DFT results

HSE06, on r²SCAN+rVV10's cells gives cubic NaTl<sub>2</sub>ScBr<sub>6</sub> [Fm-3m, No. 225] a dE_g/dP (HSE06) of -5.0 meV per GPa.

HSE06, on r²SCAN+rVV10's cells predicts that rhombohedral TlCdI<sub>3</sub> [R3c, No. 161] has a dE_g/dP (HSE06) of 116.7 meV per GPa.

HSE06, on r²SCAN's cells predicts that tetragonal LiCuO [I4/mmm, No. 139] has a dE_g/dP (HSE06) of -30.5 meV per GPa.

HSE06, on r²SCAN's cells predicts that cubic Na<sub>3</sub>YO<sub>3</sub> [Pm-3m, No. 221] has a dE_g/dP (HSE06) of 15.5 meV per GPa and a HSE06 band gap volume deformation potential of -1.43 eV.